Formula	Space group	Case	Method	Magnetization M [Bohr magnetons per atom]
CrRuN₂	P3m1, #156	-	PBEsol	0.5
Sn₂Fe₄La	P4₂/mnm, #136	-	PBE	1.3
Co₂RhIr	R3̄m, #166	+0.75% [0001]/[11̄00] shear strain	PBE	0.9
MnY₂BaO₅	Immm, #71	-	PBEsol	0.5